a near-interface V_Ga at the Al₂O₃/In₀.₅Ga₀.₅As(001) interface, As-terminated (8.3 Å into the In₀.₅Ga₀.₅As from interface 1, the upper As-terminated (001) face of In₀.₅Ga₀.₅As against Al₂O₃, site bonded to 4 As) was studied in r²SCAN (remark: one site in one model; shallow levels aren't counted; the defect moves or rebonds away from this site), where its thermodynamically stable charge state for all Fermi levels in the In₀.₅Ga₀.₅As gap equals 1 e.